Simulation summary

Formula	Symmetry	Case	Theory	Result
Zr$_7$O$_{11}$N$_2$	#1	neutral O vacancy	r2SCAN	total magnetic moment change ΔM upon vacancy formation 0.00 μB
CdAl$_4$Sb$_4$Te	#8	no spin	r2SCAN	cell volume per atom 30.5 Å3/atom
Ca$_5$Ac$_2$(110)	#139	-	r2SCAN	work function φ 2.73 eV
NiIr$_3$Si$_2$	#115	-	r2SCAN	E$_f$ -0.54 eV/atom